{"compound": "tetragonal Ru₂TaGe (ruthenium tantalum germanide)", "space_group": "I4/mmm", "method": "r2SCAN", "real part of the dielectric function at 633 nm": 25, "imaginary permittivity ε″ at 633 nm": 12}
{"compound": "tetragonal ScTiCu₄Al₂ intermetallic", "space_group": "I4₁/amd", "method": "r2SCAN", "real part of the dielectric function at 633 nm": -0.60, "imaginary permittivity ε″ at 633 nm": 14}